formula  system  theory  remark  band velocity relative to the undoped band's (corrected for the array's band folding, at the Fermi surface)  spectral weight kept by the unfolded band (at the Fermi surface) [%]  share of the band on H (at the Fermi surface) [%]  share of the band on the replaced atom before doping (at the Fermi surface) [%]
InGaZnO4 (R3m) with H on 6.25% of the O sites (3.1×10²¹ cm⁻³)  crystal with Ga and Zn in separate layers, periodic array of neutral dopants, site beside 1 Ga and 3 Zn, at the undoped r2SCAN lattice, no spin-orbit coupling  HSE06 on r²SCAN geometries  not checked against measurements  0.84  74  1.2  2.5